Computed values

r2SCAN run on Zr8Sn, (110) film, roughly 14 Å in thickness, corresponding to a {100} face of the cubic parent finished: density of states N(E) averaged over approximately E_F ± 0.2 eV = 1.494 states/eV per atom
PBEsol run on HfTi7N4 (space group Imm2), (010) surface, 6.9 Å film finished: density of states N(E) averaged over approximately E_F ± 0.2 eV = 0.867 states/eV per atom
PBEsol run on Mg5ZnGa6 (space group Immm), (001) surface, film thickness 19.0 Å finished: density of states N(E) averaged over approximately E_F ± 0.2 eV = 0.389 states/eV per atom
WC run on ZrCu2Zn (space group Fm-3m), (110) surface, film thickness 6.5 Å finished: density of states N(E) averaged over approximately E_F ± 0.2 eV = 0.730 states/eV per atom
HSE06 run on In8Se (space group I4/mmm), (100) surface, film thickness 11.3 Å (remark: doubtful) finished: density of states N(E) averaged over approximately E_F ± 0.2 eV = 0.384 states/eV per atom
HISS run on Pt4Pd4Bi (space group I4/mmm), (110) surface, film thickness 12.0 Å finished: density of states N(E) averaged over approximately E_F ± 0.2 eV = 0.562 states/eV per atom
HSE06 run on La4AgAl (space group P4/mmm), (110) surface, 10.9 Å film finished: density of states N(E) averaged over approximately E_F ± 0.2 eV = 0.904 states/eV per atom
r²SCAN+rVV10 run on LaCo2AsN (space group Cmcm), (100) surface, film thickness 3.7 Å finished: density of states N(E) averaged over approximately E_F ± 0.2 eV = 0.581 states/eV per atom, near-E_F spin polarization = 3.04 %, max. atomic spin moment m_s = 1.007 Bohr magnetons
PBEsol run on YRhIn (space group P-62m) finished: density of states N(E) averaged over approximately E_F ± 0.2 eV = 0.663 states/eV per atom
r²SCAN+SOC run on MgYPt2Si2 (space group P-3m1), (11-20) surface, film thickness 6.3 Å (remark: doubtful) finished: density of states N(E) averaged over approximately E_F ± 0.2 eV = 0.573 states/eV per atom
vdW-DF2 run on cerium dicarbide, (110) film, thickness t ≈ 10 Å finished: density of states N(E) averaged over approximately E_F ± 0.2 eV = 2.291 states/eV per atom
HSE06 run on ordered W0.625Mo0.375 (space group R32), (10-10) surface, film thickness 8.2 Å finished: density of states N(E) averaged over approximately E_F ± 0.2 eV = 0.650 states/eV per atom
r2SCAN run on CaScTaIr2 (space group I-4m2), (100) surface, film thickness 6.5 Å finished: density of states N(E) averaged over approximately E_F ± 0.2 eV = 0.906 states/eV per atom
TM run on TiAgCuAl (space group P4mm) finished: density of states N(E) averaged over approximately E_F ± 0.2 eV = 0.681 states/eV per atom, average electron speed at the Fermi level = 3.623 10⁵ m/s
PBEsol run on ZrCuSn (space group Pnma), (010) surface, film thickness 8.6 Å finished: density of states N(E) averaged over approximately E_F ± 0.2 eV = 0.669 states/eV per atom
HSE06 run on MgTiIrPt (space group I-4m2), (100) surface, 6.2 Å film finished: density of states N(E) averaged over approximately E_F ± 0.2 eV = 0.522 states/eV per atom
PBEsol run on Fe3Co2Pd (space group P4/mmm) finished: density of states N(E) averaged over approximately E_F ± 0.2 eV = 0.687 states/eV per atom, near-E_F spin polarization = -56.49 %, max. atomic spin moment m_s = 2.857 Bohr magnetons
r2SCAN run on ZrCd (space group P4/nmm), (100) surface, film thickness 9.2 Å finished: density of states N(E) averaged over approximately E_F ± 0.2 eV = 0.941 states/eV per atom
HSE06 run on HfNbSn (space group I4/mmm), (100) surface, 8.0 Å film finished: density of states N(E) averaged over approximately E_F ± 0.2 eV = 0.889 states/eV per atom
r²SCAN+D3(BJ) run on Y4Ag3Zn (space group P4/mmm) finished: density of states N(E) averaged over approximately E_F ± 0.2 eV = 0.625 states/eV per atom
r2SCAN run on Nb4N5 (space group I4/m), (110) surface, film thickness 19.3 Å finished: density of states N(E) averaged over approximately E_F ± 0.2 eV = 0.195 states/eV per atom
HSE12 run on Hf3Pd2NiGaAl2, (010) film, about 12 Å thick ({10-10} on the underlying hexagonal axes), with Cu for the outermost Pd finished: density of states N(E) averaged over approximately E_F ± 0.2 eV = 0.342 states/eV per atom
PBEsol run on KAu3Sn3 (space group Pmmn), (100) surface, 7.0 Å film (remark: doubtful: the k-mesh, or the interpolation on it, may be too coarse) finished: density of states N(E) averaged over approximately E_F ± 0.2 eV = 0.370 states/eV per atom
LDA run on CaTl3 (space group Pm-3m), (111) surface, 5.5 Å film (remark: doubtful) finished: density of states N(E) averaged over approximately E_F ± 0.2 eV = 0.543 states/eV per atom
optPBE-vdW run on AuZnGe (space group F-43m) finished: density of states N(E) averaged over approximately E_F ± 0.2 eV = 0.296 states/eV per atom, average electron speed at the Fermi level = 10.32 10⁵ m/s
HSE06 run on Ca4IrZn (space group C2/c), (001) surface, film thickness 11.0 Å finished: density of states N(E) averaged over approximately E_F ± 0.2 eV = 0.514 states/eV per atom
HSE06 run on GeSiCSn (space group Pmm2), (100) surface, film thickness 12.6 Å finished: density of states N(E) averaged over approximately E_F ± 0.2 eV = 0.115 states/eV per atom
HSE06 run on Y6Al2O (space group Fm-3m) finished: density of states N(E) averaged over approximately E_F ± 0.2 eV = 0.726 states/eV per atom
SG4 run on Nb6VPd (space group I4/mmm), (100) surface, 9.1 Å film finished: density of states N(E) averaged over approximately E_F ± 0.2 eV = 1.114 states/eV per atom
PBEsol run on Y2Al (space group Pnma), (010) surface, film thickness 7.6 Å finished: density of states N(E) averaged over approximately E_F ± 0.2 eV = 1.284 states/eV per atom
MS1 run on Hf3TaSe4Te4 (space group Cm), sheet, 2 layers finished: density of states N(E) averaged over approximately E_F ± 0.2 eV = 0.366 states/eV per atom
PBEsol run on Sc3HfCu2 (space group P4/mmm) finished: density of states N(E) averaged over approximately E_F ± 0.2 eV = 0.893 states/eV per atom, shear modulus (VRH average) = 44.36 GPa, Young's modulus E in the Hill approximation = 114.4 GPa, C11 = 143.9 GPa, C12 = 62.67 GPa, C13 = 67.90 GPa